DFT results

Formula & Space group & System & Theory & Remark & Result \\
\hline
ordered MgS$_{0.5}$Te$_{0.5}$ & P3m1, No. 156 & 2 GPa & PBE0 & - & calculated bandgap energy 3.11 eV \\
Heusler NbCo2Al & Fm-3m & +1.6% biaxial strain in the (001) plane & BEEF-vdW & without LO-TO splitting & highest-frequency Γ mode without LO–TO splitting 318 1/cm \\